Computed values

Q: What does RPBE on rescaled rev-vdW-DF2 geometries give for subsurface O interstitial in tetragonal MoSi$_{2}$(110), Mo/Si-terminated (weakest-bound O at 5.6 atoms/nm² (3/cell), most stable site at 2.15–4.3 Å depth, others still adsorbed) (remark: the same calculation in rev-vdW-DF2 missed its lab check on pure metals)?
A: The energy relative to the adsorbed state O* is 3.86 eV.

Q: What does r2SCAN+rVV10 on rescaled rev-vdW-DF2 geometries give for Al-terminated NiAl(100) with subsurface interstitial O (weakest-bound O at 10.6 atoms/nm² (7/cell), most stable site at 2.15–4.3 Å depth, others still adsorbed) (remark: the same calculation in rev-vdW-DF2 missed its lab check on pure metals; the layer reconstructs the surface, and other reconstructions may be lower; a whole plane shifted sideways, so it may depend on the slab's size; metastable, as a structure with another adatom moved lies lower; reference state: metastable, as a structure with a displaced host atom lies lower)?
A: The energy relative to the adsorbed state O* is 3.27 eV.

Q: What does RPBE on rescaled rev-vdW-DF2 geometries give for O in a subsurface interstice of ferromagnetic Co(0001) (O coverage 4.2 atoms/nm² (2 per cell), most weakly bound atom at its most stable subsurface site within 2.15 Å of the surface, the rest staying adsorbed) (remark: the same calculation in rev-vdW-DF2 missed its lab check on pure metals)?
A: The energy relative to the adsorbed state O* is 2.46 eV.